First-principles data

crystal & space group & system & theory & remark & result \\
\hline
the gas-phase reaction Mo(Me-amd)3 + NH3 → Mo(NH2)(Me-amd)2 + HMe-amd & - & Me-amd: N,N'-dimethylacetamidinato & ωB97M-V//PBE0-D3(BJ) & not checked against measurements; the saddle lies below the separated products; the reactants first form a complex; the barrier from the reactants' complex may be much higher & ΔH‡ (298 K), one step, relative to separated reactants -15.8 kJ mol⁻¹; one-step Gibbs activation energy at 298 K and 1 bar with respect to the free reactants 37 kJ mol⁻¹; one-step Gibbs activation energy at 500 K and 1 bar with respect to the free reactants 72 kJ mol⁻¹; one-step Gibbs activation energy at 700 K and 1 bar with respect to the free reactants 106 kJ mol⁻¹ \\
migration of the O atom from a deeper site toward the Al-terminated (110) surface of Al$_{3}$Ta & - & areal density 1.4 O atoms/nm², from the strongest binding site no more than 2.15 Å below the surface to the strongest one on it & r2SCAN+rVV10 + harmonic transition-state theory on rescaled rev-vdW-DF2 geometries and vibrations & not checked against measurements & log₁₀ rate constant (s⁻¹) at 200 °C 5.3; log₁₀ rate constant (s⁻¹) at 300 °C 6.6; log₁₀ rate constant (s⁻¹) at 400 °C 7.6 \\
intermetallic Al$_{3}$Y & P6$_{3}$/mmc, no. 194 & off-center C on Al's site & r2SCAN & another form has nearly the same energy & defect relaxation volume (288-site supercell) -5.8 Å^3; minimum interatomic distance between the defect atom and Al 1.99 angstrom; off-center displacement of the C defect atom 1.43 angstrom; Bader net charge of the carbon atom forming the defect -3.26 e \\
alpha-alumina & - & interstitial H, lowest-energy configuration for each charge state & HSE06 & not checked against measurements & (+1/-1) charge transition level above the VBM at -1.5% hydrostatic volume change 5.524 eV; (+1/-1) charge transition level above the VBM at +1.5% hydrostatic volume change 5.475 eV; thermodynamic transition level ε(+1/-1) relative to the valence band maximum under -2% biaxial strain in the (001) plane 5.665 eV; thermodynamic transition level ε(+1/-1) relative to the valence band maximum under +2% biaxial strain in the (001) plane 5.134 eV; (+1/-1) charge transition level above the VBM at -1% strain under uniaxial stress along [100], most favorable defect orientation 5.537 eV; (+1/-1) charge transition level above the VBM at +1% strain under uniaxial stress along [100], most favorable defect orientation 5.449 eV \\
a-SiC:H with 42 at.% H (modeled as Si$_{40}$C$_{44}$H$_{60}$) & - & reaction Si-H + HCl → Si-Cl + H2 of one molecule with one Si-H bond, at one 1.48 Å bond picked as typical, with the attacked Si bonded to H at 1.48, C at 1.92, C at 1.93 and C at 2.03 Å, and the leaving H to 1 Si, in the product & r2SCAN+rVV10 & the glass is a bond-switching model & net Bader charge of the silicon atom under attack 2.61 e; net Bader charge on the reacting molecule's Cl -0.77 e \\
near-interface Si dangling bond backed by three C, SiO$_{2}$ on the polar faces of 4H-SiC, model 3 & - & 0.6 Å into the 4H-SiC from interface 1, the Si face, (0001), of 4H-SiC against SiO2, total charge 0, reaction: Si• + H2 → Si-H + H & r2SCAN+rVV10 & one path at one site in one model; the released atom ends up bonded, not free; the same calculation in HSE06 missed its lab check & reverse energy barrier 2.13 eV \\
Cu(111) with no preadsorbed species & - & band of the C-C stretch of CH bonded to two C (mixed with the bend of CH bonded to two C; the highest in wavenumber of 3 such; 2 modes per cell) at the reacting site after the step aniline → NHPh* + H* (aniline dissociates at a bond to H), cell area 0.9 nm² & PBEsol & such values missed their lab check in r2SCAN+rVV10; the product may have lower forms & intensity-weighted average harmonic wavenumber 1565 cm⁻¹ \\
MoOI4 adsorbed on Si-terminated hexagonal MoSi2(10-11) & - & - & optB88-vdW//rev-vdW-DF2 & the same calculation in rev-vdW-DF2 missed its lab check on binding energies & ΔG of adsorption at 200 °C and a pressure of 10 Pa, harmonic adsorbate model -2.30 eV; ΔG of adsorption at 300 °C and a pressure of 10 Pa, harmonic adsorbate model -2.00 eV; ΔG of adsorption at 400 °C and a pressure of 10 Pa, harmonic adsorbate model -1.70 eV \\
the gas-phase reaction MoOCl4 + SiF(OSiH3)3 → Mo(OSi(OSiH3)3)Cl4F & - & second reactant: a molecular model of a fluoride; surface modeled: silica & ωB97X-D3(BJ) & - & entropy of the singlet transition state relative to the separated reactants at 298 K and 1 bar -210.8 J/(mol K); zero-point vibrational energy contribution to the enthalpy of activation from separated reactants along the singlet path 3.6 kJ mol⁻¹ \\
a-WO$_{3}$ surface (4.1 OH nm⁻²) representing the native oxide of tungsten & - & reaction O-H* + Mo(NtBu)2(NMe2)2 → O-Mo(NtBu)2(NMe2)* + HNMe2 (Mo(NtBu)2(NMe2)2 = bis(tert-butylimido)bis(dimethylamido)molybdenum), 1.46 nm² supercell & rev-vdW-DF2//r2SCAN+rVV10 & not checked against measurements; one patch of a glass that a learned potential made; other bonds change too; the product isn't quite the equation's & ΔE$_{rxn}$ (separated reactants → separated products) -1.42 eV \\
substitutional nickel impurity on a host site 0.7 Å below the stepped (321) face of molybdenum & - & - & r2SCAN+rVV10 on rescaled rev-vdW-DF2 geometries & the same calculation in rev-vdW-DF2 missed its lab check on pure metals & substitution energy relative to bulk Mo and ferromagnetic bulk Ni 0.17 eV; segregation energy relative to the equivalent site 4.0 Å below the surface (negative if this site is favored) -0.83 eV \\
gaseous Ta(NH2)2 & - & name: diamidotantalum & CCSD(T)//ωB97X-D3(BJ) & not checked against measurements; spin-contaminated & vertical electron affinity EA_v 0.17 eV \\
a-Si$_{3}$N$_{4}$ surface at coverages of 4.3 nm⁻² for F and 4.3 nm⁻² for NH & - & reaction F* + RuO4 → RuO4F* (bound by one of its O in the place of that F), cell footprint 1.16 nm², gas pressure set to 10 Pa & transition-state theory on r2SCAN+rVV10 & this method missed its lab check on sticking probabilities; a higher saddle may lie on the way; its edge-sharing tetrahedra may be unusually reactive; one patch of a glass that a learned potential made; the product can fall back, so it assumes a further step that takes 1 s; the slab has a lower form; with estimated vibrations & log10 of net reaction events per site per second at 150 °C, disregarding competing reactions -23.8; log10 of net reaction events per site per second at 250 °C, disregarding competing reactions -21.8; log10 of net reaction events per site per second at 350 °C, disregarding competing reactions -20.4; log10 of net reaction events per site per second at 450 °C, disregarding competing reactions -19.4 \\
RuCp2 adsorbed on bare monoclinic ZrO2(-111) & - & coverage 0.75 per nm², intact & r2SCAN+rVV10 & not checked against measurements & E$_{slab}$+ads − E$_{slab}$ − E$_{ads}$,free -0.92 eV \\
5-layer stack of WSe2 in AbA BcB CaC AcA BaB stacking & - & stacking order: bottom → top, anions: uppercase & r2SCAN+rVV10 & - & van der Waals gap between the facing atomic planes of layers 1 and 2 from the bottom 3.277 angstrom; van der Waals gap between the facing atomic planes of layers 2 and 3 from the bottom 3.270 angstrom; van der Waals gap between the facing atomic planes of layers 3 and 4 from the bottom 3.257 angstrom; van der Waals gap between the facing atomic planes of layers 4 and 5 from the bottom 3.277 angstrom \\
dimerized Si(100)-(2×1) slab with one Si–OH and one Si–H bond per dimer (all Si–OH on the same side of the row) & - & band of the antisymmetric deformation of CH3 bonded to C (mixed with the scissor of CH2 bonded to C and N; antisymmetric deformation of CH3 bonded to N; 7 modes per cell) at the reacting site after the step O-H* + Hf(NEtMe)4 → O-Hf(NEtMe)3* + HNEtMe, cell area 1.2 nm² & rev-vdW-DF2 & not checked against measurements; the product may have lower forms & IR band intensity per simulation cell (electric field along the surface normal) 11 km/mol \\
Mo_2 cluster on W(110) with a 1/2 ML (2×1) O overlayer in threefold hollows & - & minimum-energy geometry found, adsorbate–surface reaction allowed & r2SCAN+rVV10 & this method missed its lab check; it reacts with the surface, and a lower structure may well be missing & −E$_{form}$ per atom of the adsorbed cluster, relative to isolated adatoms (positive = stable) 1.08 eV; E$_{f}$/atom, referenced to the bulk metal 1.28 eV; E$_{b}$ = (E$_{slab}$ + n E$_{atom}$ − E$_{cluster}$/slab)/n 4.71 eV \\
amorphous InGaZnO4 (cooled at 270 K/ps) & - & Ga atom (neighbours O at 1.80, 1.82 and 1.83 Å; nearest metal Zn at 3.11 Å; 1.75 Å from the defect) with the most spin in its sphere at an O vacancy (charge +1; the missing O was bonded to 1 In, 1 Ga and 2 Zn; nearest metals Ga at 1.8 Å, Zn at 2.1 Å, In at 2.3 Å, Zn at 2.7 Å and Ga at 3.5 Å) & LAK on r2SCAN geometries & a learned potential made the glass; it may ionize in a larger cell; this form is never the stable one in HSE06 & s-like net spin within the atom's PAW radius 0.053 electrons; l = 1 projected spin population in the atom's PAW augmentation sphere 0.064 electrons; spin-up minus spin-down d occupation in the atom's PAW sphere 0.010 electrons \\
amorphous In-Ga-Zn oxide (In:Ga:Zn = 1:1:2) & - & Zn atom (bonded to 5 O at 2.00 to 2.27 Å), defect-free, quenched sample 4 & r2SCAN with semicore states & such values missed their lab check; a learned potential made the glass & ⁶⁷Zn quadrupolar coupling constant C_Q -13.3 MHz \\
a free-standing (011) film of 12 cation layers cut from non-polar orthorhombic (Pbcn) Hf0.5Zr0.5O2 & - & indexed on a 4.9 × 5.7 × 5.2 Å cell, Hf and Zr in alternate planes, bare & r2SCAN+rVV10 & not checked against measurements & effective coordination number in cation layer 7, counted from the surface with the higher vacuum level 5.8; effective coordination number in cation layer 8, counted from the surface with the higher vacuum level 5.8; effective coordination number in cation layer 9, counted from the surface with the higher vacuum level 5.8; effective coordination number in cation layer 10, counted from the surface with the higher vacuum level 5.9; effective coordination number in cation layer 11, counted from the surface with the higher vacuum level 5.6; effective coordination number in cation layer 12, counted from the surface with the higher vacuum level 4.5 \\
isolated neutral Si–Au atom pair & - & lowest state found, head-on (180° c.m. scattering), c.m. energies & scalar-relativistic LDA & not checked against measurements & distance of closest approach at 1 eV 1.668 angstrom; distance of closest approach at 3 eV 1.609 angstrom; distance of closest approach at 10 eV 1.475 angstrom; distance of closest approach at 30 eV 1.287 angstrom; distance of closest approach at 100 eV 1.044 angstrom; distance of closest approach at 300 eV 0.814 angstrom \\
P42/nmc-phase Hf$_{0.5}$Zr$_{0.5}$O$_{2}$ with 6.25% La and 6.25% Ga cation substitution, compensated by vacancies on 3.12% of the O sites & - & 0 GPa, Hf$_{14}$Zr$_{14}$La$_{2}$Ga$_{2}$O$_{62}$ quasirandom supercell, single configuration & HSE06 on r2SCAN+rVV10 geometries & the same calculation in r2SCAN+rVV10 missed its lab check & ΔE vs. Pca2_1 -26.5 meV per formula unit \\
Ru_6 on clean MgO(100) & - & most favorable adsorption geometry found, cluster unreacted with the surface & rev-vdW-DF2 & the same calculation in r2SCAN+rVV10 missed its lab check & −E$_{form}$ per atom of the adsorbed cluster, relative to isolated adatoms (positive = stable) 3.10 eV; adatom detachment energy (one atom, final state an isolated adatom) 4.84 eV; E$_{f}$/atom, referenced to the bulk metal 2.62 eV; E$_{b}$ = (E$_{slab}$ + n E$_{atom}$ − E$_{cluster}$/slab)/n 4.54 eV; splitting energy into 4-atom + 2-atom adsorbed clusters 6.00 eV; splitting energy into 3-atom + 3-atom adsorbed clusters 6.59 eV \\
clean TiN(100) vs. a-SiO$_{2}$ with 4.1 OH/nm² & - & initial uptake of bis(cyclopentadienyl)ruthenium after the inhibitor aniline (100 Pa; a layer with a one-molecule gap in each cell wherever it stays), under 10 Pa of precursor & transition-state theory on rev-vdW-DF2//r2SCAN+rVV10 (no better than guessing on published processes) & this method missed its lab check on sticking probabilities; first steps on ideal surfaces, not a film's selectivity; one patch of a glass that a learned potential made; the limits are for a further step that takes 1 s or no time; the slab has a lower form; this approach missed its lab check on selectivity; uptake on TiN(100) is rough & lower limit of log10(uptake rate on TiN(100) / uptake rate on SiO$_{2}$) at 150 °C 14.2; upper limit of the base-10 logarithm of the uptake rate on TiN(100) relative to SiO$_{2}$ at 150 °C 18.1 \\